Simulation summary

[r2SCAN meta-GGA] Br2I4In2Ti (C2/m, No. 12), on the lattice of In2ZrBr2I4: average electron effective mass = 1.54 mₑ
[BEEF-vdW] CdF2 (Pnma), +3% biaxial strain in the (010) plane, other dimensions held: average electron effective mass = 0.37 mₑ; vs measured: unstrained CdF2 (Fm-3m): electron mass = 0.4 m_e
[r²SCAN+D3(BJ)] Bi2O4Sr (C2/m, No. 12), -1% biaxial strain in the (100) plane: average electron effective mass = 0.47 mₑ
[TASK] AsBiSe3 (P21/m, No. 11): average electron effective mass = 0.19 mₑ
[MGGAC] ZnAl2S4 (P-3m1): average electron effective mass = 0.60 mₑ
[DFT (PBEsol)] Pb2Mg5S4Se3 (R3m), on the lattice of Hg2Mg5S4Se3: average electron effective mass = 0.81 mₑ
[DFT (PBEsol)] Al2O5Ti (Pnnm, No. 58): average electron effective mass = 2.02 mₑ
[r2SCAN meta-GGA] HgPbSe2Te2Zn2 (P1, No. 1): average electron effective mass = 0.28 mₑ
[rVV10] C3H2F6O4S2 (P21, No. 4), at 4 GPa (remark: doubtful: two programs disagree under rVV10): average electron effective mass = 3.51 mₑ
[rev-vdW-DF2] Ag2B2S2SeTe (C2, No. 5): average electron effective mass = 0.36 mₑ
[optPBE-vdW] GeMgO6Sc2 (P-6m2, No. 187): average electron effective mass = 0.66 mₑ
[rev-vdW-DF2] CaPS3 (R-3, No. 148): average electron effective mass = 0.94 mₑ
[r²SCAN+D3(BJ)-ATM] C8H6N2O2S4 (P-1, No. 2): average electron effective mass = 1.02 mₑ
[SOGGA] CdCs4MgPb2 (C2/m, No. 12) (remark: doubtful: the gap is so narrow that the bands may be inverted): average electron effective mass = 0.37 mₑ
[DFT (PBEsol)] HKNaP (P3m1, No. 156), +3% uniaxial strain along [11-20]: average electron effective mass = 0.26 mₑ
[rVV10] C6H8N2O3 (C2/c), at 1.5 GPa (remark: doubtful): average electron effective mass = 3.51 mₑ
[r2SCAN meta-GGA] Br5ClGeRb2 (I4mm, No. 107), +2.4% biaxial strain in the (001) plane, other dimensions held: average electron effective mass = 0.44 mₑ
[r2SCAN meta-GGA] CdBe3Se2Te2 (R3m): average electron effective mass = 0.21 mₑ
[r²SCAN+rVV10] 2H-Se2W (P63/mmc, No. 194), +2.25% shear strain between [11-20] and [1-100] (remark: doubtful): average electron effective mass = 0.50 mₑ
[r²SCAN+D3(BJ)] S3SeSn2 (C2/m, No. 12), -1% biaxial strain in the (001) plane (remark: doubtful): average electron effective mass = 0.39 mₑ
[r2SCAN meta-GGA] O3PbZr (Amm2, No. 38), -0.75% uniaxial strain along [001]: average electron effective mass = 0.35 mₑ
[TASK] C16H10HgN4O2 (P-1, No. 2): average electron effective mass = 1.24 mₑ
[HSE06 hybrid DFT] Al3As2P (I-4m2, No. 119) (remark: doubtful): average electron effective mass = 0.32 mₑ
[HSE06+D3] S (C2/c, No. 15), +3% shear strain between [010] and [001]: average electron effective mass = 0.53 mₑ